According to CHGNet 0.3.0+D3(BJ) (machine-learned potential), C2H2N2S2 (Pbca, orthorhombic) (pressurized to 4.5 GPa) (remark: without LO-TO splitting) has a highest-frequency Γ mode without LO–TO splitting of 2916 cm^-1.
At the PBEsol level, IrPdSi2 (P4mm, tetragonal) (remark: without LO-TO splitting) shows a highest-frequency Γ mode without LO–TO splitting of 378 cm^-1.